{"formula": "ScAl3N4", "sg": "Cm", "xc": "r2SCAN", "pressure coefficient of the highest-frequency mode [cm-1/GPa]": 4.8, "−d ln ω_max/d ln V": 1.19, "smallest Gruneisen parameter of phonon modes at 50 cm-1 and above": -0.54, "bulk modulus [GPa]": 186}
{"formula": "InAlSe2", "sg": "C2/c", "xc": "r2SCAN+rVV10", "remark": "has imaginary modes; without LO-TO splitting", "highest optical phonon frequency at Γ [cm⁻¹]": 423}
{"formula": "Y3GeO7", "sg": "C2221", "xc": "r2SCAN", "ΔH_f [eV per atom]": -3.10}
{"formula": "CdZnGe2As4", "sg": "I-4", "xc": "r2SCAN", "rms vibrational amplitude of cadmium along a single axis at T = 298 K [angstrom]": 0.118, "rms vibrational amplitude of zinc along a single axis at T = 298 K [angstrom]": 0.114, "rms vibrational amplitude of germanium along a single axis at T = 298 K [angstrom]": 0.092, "rms vibrational amplitude of arsenic along a single axis at T = 298 K [angstrom]": 0.095}
{"formula": "SrGaNbO5", "sg": "C2/c", "case": "electrons in the conduction band", "xc": "r2SCAN with spin–orbit coupling", "maximum power factor per unit relaxation time (PF/τ) for Seebeck magnitudes ≥ 100 μV/K at 300 K [×10¹⁰ W/(m K² s)]": 11}
{"formula": "indium oxybromide", "sg": "Pmmn", "case": "at T = 300 K", "xc": "r2SCAN+rVV10", "a-axis lattice thermal conductivity of a single 100 nm grain [W m⁻¹ K⁻¹]": 5.2, "lattice thermal conductivity along the b axis within a single 100 nm grain [W m⁻¹ K⁻¹]": 5.0, "lattice thermal conductivity κ_L of an individual 100 nm crystallite along the c axis [W m⁻¹ K⁻¹]": 0.41}
{"formula": "Ti2FePtSb2", "sg": "I-42d", "xc": "r2SCAN with spin–orbit coupling", "remark": "The undoped crystal's own electrons and holes change the coefficient by 10 μV/K or more up to 10¹⁹ per cm³ at 900 K, and the second set's often at heavier doping and lower temperature too. Those values hang on the gap, and on giving electrons and holes the same relaxation time. HSE06 gives these bands a gap of 1.55 eV", "intrinsic carrier concentration n_i at T = 600 K [per cm³]": 2.1e+16, "intrinsic carrier concentration n_i at T = 900 K [per cm³]": 1.5e+18}
{"formula": "La2RhCuAs2O2", "sg": "P-4m2", "xc": "r2SCAN", "lanthanum phonon band centre [cm⁻¹]": 128, "rhodium phonon band centre [cm⁻¹]": 131, "copper phonon band centre [cm⁻¹]": 125, "arsenic phonon band centre [cm⁻¹]": 158, "oxygen phonon band centre [cm⁻¹]": 353}
{"formula": "AgAuGa2Se4", "sg": "I-4", "xc": "r2SCAN+rVV10", "remark": "has imaginary modes; may be too low, without LO-TO splitting", "high-frequency edge of the phonon DOS [cm⁻¹]": 256}
{"formula": "RuSn2", "sg": "I4/mcm", "xc": "PBEsol with spin–orbit coupling", "ρ(300 K) [μΩ·cm]": 23.0}
{"formula": "PtTe", "sg": "R-3m", "case": "at T = 300 K", "xc": "r2SCAN+rVV10", "frequency at 50% cumulative lattice thermal conductivity [cm⁻¹]": 38, "frequency at 90% cumulative lattice thermal conductivity [cm⁻¹]": 68}
{"formula": "Zr2CN", "sg": "P4/mmm", "xc": "r2SCAN", "rms vibrational amplitude of zirconium in the c direction at 298 K [angstrom]": 0.051, "rms thermal displacement of Zr atoms normal to the c axis at 298 K [angstrom]": 0.053, "rms vibrational amplitude of carbon in the c direction at 298 K [angstrom]": 0.060, "rms thermal displacement of C atoms normal to the c axis at 298 K [angstrom]": 0.061, "rms vibrational amplitude of nitrogen in the c direction at 298 K [angstrom]": 0.060, "rms thermal displacement of N atoms normal to the c axis at 298 K [angstrom]": 0.063}